Calculated properties

r²SCAN run on amorphous SiO₂/largely crystalline HfO₂ stack with an Tl–Ti oxide layer, 75% Tl and 25% Ti (remark: a learned potential made the glass) finished: threshold voltage shift = -0.962 V, thickness increase = 2.646 Å, formation energy E_f per cation (crystalline oxide reference) = -0.594 eV
r2SCAN with HSE06 band edges run on YSi on Ge(110) finished: barrier height ΦBn = 0.44 eV, barrier height ΦBp = 0.22 eV